First-principles data

rhombohedral Hg4SrBiAs (R-3m), 2/2 superlattice by PET-OMAD-S (machine-learned potential) -> ΔE_f -0.22 eV atom⁻¹
monoclinic Sn3Pb3SeSTe4 (Pm), 1/1 superlattice by hybrid DFT (HSE06) -> ΔE_f -0.39 eV atom⁻¹
Pt2B (P4/mmm) by r2SCAN-L (remark: doubtful: it includes the strain energy of another functional's geometry) -> ΔE_f -0.03 eV atom⁻¹
CoCu2 (Cmcm) by DFT-PBEsol -> ΔE_f 0.17 eV atom⁻¹
cubic Mn2VSi (F-43m) by DFT (LDA) -> ΔE_f -0.25 eV atom⁻¹
AuAlSn (P42/mmc), 1 + 1 superlattice by WC -> ΔE_f -0.16 eV atom⁻¹
monoclinic BaSrPb4 (P2/m), 1/1 superlattice by hybrid DFT (HSE06) -> ΔE_f -0.50 eV atom⁻¹
TaNbAl6 (P4/nmm), 2 + 2 superlattice by DFT-PBEsol -> ΔE_f -0.38 eV atom⁻¹
monoclinic Y4CdAuZn2 (P2/m), 2/2 superlattice by DFT (r2SCAN) -> ΔE_f -0.55 eV atom⁻¹
CeAgGe (P63mc) by DFT-PBEsol -> ΔE_f -0.49 eV atom⁻¹
CsLaCdS3 (Cmcm) by TPSS (remark: doubtful: it includes the strain energy of another functional's geometry) -> ΔE_f -1.51 eV atom⁻¹
tetragonal Sr2Pt6BC (P4mm), 2/2 superlattice by PET-OMAD-S (machine-learned potential) -> ΔE_f -0.40 eV atom⁻¹
monoclinic MgCdScN (P2/m), 3/3 superlattice by DFT-PBEsol -> ΔE_f 0.01 eV atom⁻¹
tetragonal La2ZrTiGe2 (P-4m2) by rSCAN (remark: doubtful: it includes the strain energy of another functional's geometry) -> ΔE_f -0.71 eV atom⁻¹
cubic NiAl2 (Fm-3m) by hybrid DFT (HSE06) -> ΔE_f -0.49 eV atom⁻¹
orthorhombic Zr2InAl (Cmmm) by r2SCAN+rVV10 (remark: doubtful: it includes the strain energy of another functional's geometry) -> ΔE_f -0.45 eV atom⁻¹